1. orthorhombic ZrRhPdAu (space group Pmmm, #47), +1.6% axial strain in the [010] direction: PET-MAD-S 1.6 (machine-learned potential) (remark: without LO-TO splitting) highest Γ-point phonon frequency 189 1/cm
2. orthorhombic PbSi₄C (space group Imm2, #44): PET-OMat-S (machine-learned potential) enthalpy of formation 0.48 eV/atom